Calculated properties

HfSc2Au (P4/mmm) by PET-OMat-S (machine-learned potential) => elastic stiffness coefficient c44 56.24 GPa, Γ-point frequency of the computational cell's topmost phonon branch 201.2 cm⁻¹, Voigt-Reuss-Hill Poisson ratio ν_VRH 0.308, polycrystalline longitudinal elastic wave velocity vl 3.805 km/s, transverse acoustic velocity vT in polycrystalline form 2.005 km/s, θD from elastic constants 240.3 K
Zr4CuZnGa2 (R-3m) by DFT-PBEsol => cell volume per atom 17.8 Å^3/atom
AlAg (P-3m1), 4:4 superlattice by DFT-PBEsol => bulk modulus 99 GPa
HfTiN (P2/m) by DFT-HSE06 => computed VBM–CBM gap 0.00 eV